amorphous ternary oxide containing indium and gallium in a mole ratio of 3 to 1, O atom (bonded to 4 In; 1.98 Å from the defect) at interstitial H (charge +1; as a hydroxyl; nearest metals In at 2.7 Å, In at 2.7 Å, In at 2.8 Å, In at 2.9 Å and In at 3.0 Å) by r2SCAN (remark: not checked against measurements; a learned potential made the glass; includes a lasting rearrangement of the glass; without the cell's charged background, about 0.2 eV higher per unit of positive charge; with the core hole its sign may differ) -> O 1s binding energy shift in the initial-state approximation, relative to the O mean in the pristine film -0.16 eV, O 1s binding energy shift without final-state effects, relative to the same atom in the absence of the defect 0.06 eV
otherwise clean GaAs(110) surface, reaction AsH2* + H* → AsH* + H2(g) (elimination from an adsorbed fragment; the group's H leaves with the other site's H, and its As atom bonds to that site) at two bonded surface atoms (Ga-AsH2 and As-H), 1.35 nm² cell by rev-vdW-DF2//r2SCAN+rVV10 (remark: not checked against measurements) -> energy of reaction to the separated products 0.47 eV
V_O near the a-La$_2$O$_3$/a-HfO$_2$ interface, 4.3 Å into the amorphous HfO2 from interface 1, at a site bonded to 3 Hf by HISS (remark: one site in one model; a nearby site is lower; a lower state of another sort isn't counted; includes a wider rearrangement of the stack; a lower structure may be missing; the same calculation in HSE06 missed its lab check) -> thermodynamic transition level ε(+2/+1) relative to the valence band maximum of amorphous La$_2$O$_3$ 2.99 eV
GaN (gallium nitride) [P6$_3$mc, #186], Ga knock-on, wurtzite structure, bonded to 4 N, 192-atom cell at 0 K, kicked along [-0.52 1 -0.48 0.13], 41° from pointing at a bonded neighbour, on a line that passes 0.5 Å from the Ga atom 3.2 Å ahead, one trajectory after a recoil of 46.9 eV by r2SCAN molecular dynamics -> recoil atom displacement after 5.93 fs 0.67 Å, recoil atom displacement after 7.94 fs 0.88 Å, recoil atom displacement after 12.11 fs 1.30 Å, recoil atom displacement after 17.77 fs 1.81 Å, recoil atom displacement after 26.19 fs 2.29 Å, recoil atom displacement after 39.23 fs 2.65 Å